Simulation summary

crystal & case & method & remark & energy of the initial state relative to the neutral site alone and a free H atom [eV] \\
\hline
oxygen vacancy near the a-SiO$_2$/a-InGaZnO$_4$ interface (model 2) & 5.4 Å into the amorphous SiO2 from interface 1, total charge 0, reaction: Si-Si + a free H atom → Si• + H-Si, or a bridge of H & DFT-r2SCAN & one path at one site in one model; the start was held apart, and is no minimum; not checked against measurements & 0.03 \\